First-principles data

HISS run on an O vacancy in amorphous In-Ga-Zn oxide (In:Ga:Zn = 1:1:2) (remark: a learned potential made the glass; not checked against measurements; some of its traps are shallow in r2SCAN, and may ionise in a larger cell) finished: standard deviation of the (+2/0) charge transition level over sites = 0.32 eV, σ of ε(+2/0) over sites, after any downhill hop at each charge = 0.39 eV, σ_sites of the +2/0 transition level, both charges at a single site = 0.31 eV
HSE06 (relaxed in HSE06) run on Cl occupying the oxygen site in underdense a-InGaZnO₄ (ρ = 4.75 g cm⁻³) (remark: a learned potential made the glass; not checked against measurements; some of its traps are shallow in r2SCAN, and may ionise in a larger cell) finished: standard deviation of the (+1/-1) charge transition level over sites = 0.21 eV
HSE06 (relaxed in HSE06) run on interstitial oxygen in amorphous indium gallium zinc oxide (In:Ga:Zn = 1:3:2) (remark: a learned potential made the glass; not checked against measurements, and a related check on crystals missed) finished: standard deviation of the (0/-2) charge transition level over sites = 0.21 eV, standard deviation of the (0/-1) charge transition level over sites = 0.25 eV, standard deviation of the (-1/-2) charge transition level over sites = 0.24 eV, width (standard deviation) of the distribution over sites of VBM-referenced (0/-2) transition levels = 0.22 eV, width (standard deviation) of the distribution over sites of VBM-referenced (0/-1) transition levels = 0.27 eV, width (standard deviation) of the distribution over sites of VBM-referenced (-1/-2) transition levels = 0.24 eV